## ZrVMo in Imma, (211) surface
DFT (r2SCAN) results
work function φ: 3.78 eV

## Ho$_{2}$Th(0001) surface in R$\bar{3}$m
DFT (r2SCAN) results
work function φ: 3.61 eV

## CaPtSi$_{3}$(110) surface in I4mm
DFT (r2SCAN) results
work function φ: 4.18 eV

## Co$_{2}$GeP(011) surface in P2$_{1}$/c, spin-unpolarized
DFT (r2SCAN) results
work function φ: 5.11 eV